DFT results

Compound  Symmetry  System  Method  Remark  Result
gas-phase dissociation NbO(OMe) → Nb(OMe) + O  -  -  ωB97M-V//ωB97X-D3(BJ)  not checked against measurements  BDE at 0 K 7.41 eV
self-trapped holes (a peroxide at charge +2) in amorphous In-Ga-Zn oxide (In:Ga:Zn = 5:1:3)  -  Fermi level at the conduction band minimum, against the perfect film  HISS  a learned potential made the glass; not checked against measurements, and a related check on crystals missed  standard deviation over sites at the top of the valence band of the formation energy (charge +2) 0.25 eV
W substituting for one Si atom in the top layer of the Ni/Si-terminated NiSi(010) surface  -  unit cell with b < a < c  BEEF-vdW on rescaled rev-vdW-DF2 geometries  the same calculation in rev-vdW-DF2 missed its lab check on pure metals  W-for-Si substitution energy vs. solid tungsten and silicon 2.75 eV; E_seg (vs. equivalent site 5.0 Å deep, negative when this site is preferred) -0.40 eV
zinc-blende SiGe  F-43m  interstitial Fe, an ordered alloy, in its lowest form at each charge  DD-r²SCAN  not checked against measurements  lowest principal elastic dipole moment at charge +1 and EF = Ev (positive sign: defect expands the lattice) 3.3 eV; second-largest principal value of the elastic dipole tensor Pij at q = +1 with the Fermi level at the valence band edge (positive sign for expansion) 3.3 eV; largest principal value of the elastic dipole tensor in charge state +1 with the Fermi level at the VBM (positive for lattice expansion) 4.2 eV
gas-phase dissociation GaH2(NHMe) → GaH(NHMe) + H  -  -  ωB97M-V//ωB97X-D3(BJ)  not checked against measurements  BDE at 0 K 3.48 eV
gaseous SbF3  -  -  PBE0-D3(BJ)  -  Sb-F bond length (central atom to ligand) 1.886 Å; IAO atomic charge at the Sb centre 1.75 e; Bader charge of the central Sb atom 2.14 e
CoSi₂  Fm3̄m  freestanding 1.23-nm-thick (111)-oriented thin film, 12 atomic layers, Si termination top and bottom, bulk-truncated d12(Si–Co) = 0.77 Å, ordered Cl adatoms (8.2 nm⁻²) on the top face only, 300 K, I ∥ [12̄1]  r²SCAN  not checked against measurements  Sharvin conductance per unit width 10.9 G₀/nm; ballistic conductance per unit area 0.690 ×10¹⁵ S/m²; ballistic conductance per area normalized to the bulk value 0.850; conductivity relative to bulk at the same constant relaxation time 0.664; fraction of the adsorbate-free film's ballistic conductance along the same lattice direction 0.811
wurtzite GaN containing 16.7 at.% scandium relative to total cations  -  (0001) layer biaxially strained by -3%, one Ga₄₀Sc₈N₄₈ quasirandom cell, no configurational averaging  LDA  not checked against measurements  longitudinal acoustic velocity along c (open circuit) 8.07 km s⁻¹